Calculated properties

HfMnRh2 (Fm-3m) by r²SCAN -> largest local moment 4.10 Bohr magnetons, saturation magnetization 0.91 T, magnitude of the spin polarization at the Fermi level 7 %, magnetic energy difference ΔE = E_other − EFM (lowest-energy other order) 81 meV per magnetic atom
Al23VTe14S22 (P1), (010)-oriented surface by r²SCAN -> molecular H2O adsorption energy (DFT, r2SCAN) -1.61 eV